Calculated properties

Q: What does LDA give for NbRh$_2$Al$_3$ (space group No. 123) (biaxially strained by +2% in the (001) plane)?
A: The volume is 14 Å³ per atom.

Task: estimate the r2SCAN result for ZrZnGa (space group No. 216) (in the ZrCuGa lattice).
Answer: electron-phonon coupling constant λ 1.081 and electrons' mean free path at 300 K 2.094 nm

Q: What does r2SCAN give for TiIr$_6$Rh (space group No. 225)?
A: The volume is 14 Å³ per atom.

Q: What does PET-OMAD-S (machine-learned potential) give for Na$_2$PbI$_4$ (space group No. 65)?
A: The volume is 38 Å³ per atom.

Q: What does LDA give for SrYZn$_2$Si$_2$ (space group No. 164)?
A: The density of states within about 0.2 eV of the Fermi level is 0.482 states/eV per atom.

Q: What does rVV10 give for Sb$_4$Se$_3$ (space group No. 166) (+2% [1-100] uniaxial strain, lateral dimensions fixed) (remark: without LO-TO splitting)?
A: The highest zone-center phonon is 178 cm⁻¹.

Task: estimate the r2SCAN result for W$_2$VSi$_6$ (space group No. 21).
Answer: calculated band gap 0.0 eV

Task: estimate the r2SCAN result for CdLa$_2$VO$_6$ (space group No. 148) (in the MgLa$_2$VO$_6$ lattice).
Answer: magnetic moment 0.1 μB per atom

Task: estimate the HSE06 result for Li2RaPbSe4 (space group I-42m, no. 121).
Answer: calculated smallest direct gap 1.715 eV and hole mass (harmonic mean over directions) 0.793 m_e

Q: What does optB88-vdW give for Ti$_2$GaN (space group No. 160) (remark: doubtful: it includes the strain energy of another functional's geometry)?
A: The energy relative to the P63/mmc structure is 29.91 meV/atom.

Q: What does PBEsol give for Rb4IrO4 (space group C2/m) (on the lattice of Cs4IrO4)?
A: The largest spin moment on one atom is 1.296 μB.

Q: What does HSE06 give for Ru$_3$Rh (space group No. 221)?
A: The density of states within about 0.4 eV of the Fermi level is 0.725 states/eV per atom.

Task: estimate the PBEsol result for Hf$_2$V$_2$C$_3$N (space group No. 47).
Answer: density 9.996 g/cm³, mean distance to the nearest neighbour 2.139 Å, lattice constant a 3.131 Å, lattice constant b 4.305 Å, lattice constant c 6.271 Å and mean distance from the V site to its 6 nearest neighbours 2.198 Å

Q: What does PBEsol give for MgHg2Te3 (space group Cmc21)?
A: The formation energy is -0.4 eV per atom.

Task: estimate the SCAN result for PtCd$_5$ (space group No. 187).
Answer: calculated band gap 0.0 eV

Q: What does HISS give for Sn$_3$GeSi (space group No. 160) (under +1.8% shear between [1-100] and [0001])?
A: The calculated band gap is 0.3 eV.